compound; functional; remark; result
Al grain boundary diffusion along the Σ9 (221)[1-10] symmetric tilt boundary in fcc Rh; RPBE; the same calculation in r2SCAN missed its lab check; "energy of substitutional Al above the most favourable Al configuration there 0.00 eV; relative energy of the substitutional Al–vacancy pair on Rh sites, referenced to the most stable Al state there 1.16 eV; excess energy of interstitial or interstitialcy Al over the most favorable Al state there 0.85 eV"
Al grain boundary diffusion along the Σ9 (114)[1-10] symmetric tilt boundary in fcc Cu; RPBE; the same calculation in r2SCAN missed its lab check; "energy of substitutional Al above the most favourable Al configuration there 0.00 eV; relative energy of the substitutional Al–vacancy pair on Cu sites, referenced to the most stable Al state there 0.73 eV; excess energy of interstitial or interstitialcy Al over the most favorable Al state there 1.54 eV"
Al diffusion along the (11-21)[1-100] symmetric tilt grain boundary in hcp Ru; PBEsol; the same calculation in r2SCAN missed its lab check; "energy of substitutional Al above the most favourable Al configuration there 0.00 eV; relative energy of the substitutional Al–vacancy pair on Ru sites, referenced to the most stable Al state there 1.95 eV"